DFT results

We ran PET-OMat-S (machine-learned potential) on PbSn2ZnSe4 (No. 1) and found that its volume is 29.4 Å³/atom.
We ran r2SCAN on Sc2Ge2Se5 (No. 8) and found that its volume is 23.9 Å³/atom.
We ran MACE-MPA-0 (machine-learned potential) on InGa2P2Sb (Cm) and found that its volume is 25.5 Å³/atom.
We ran PET-OMat-S (machine-learned potential) on Ta5Fe (No. 12) and found that its volume is 17.0 Å³/atom.
We ran HISS on Ta3Ti3In2 (No. 107) and found that its volume is 18.2 Å³/atom.
When Sr2InSn (No. 225) is calculated with PET-OMat-S (machine-learned potential), the volume is 33.7 Å³/atom.
We ran r2SCAN on NaLiRu2O6 (No. 5) and found that its volume is 11.1 Å³/atom.
When Al5S6 (No. 12) is calculated with r2SCAN, the volume is 17.3 Å³/atom.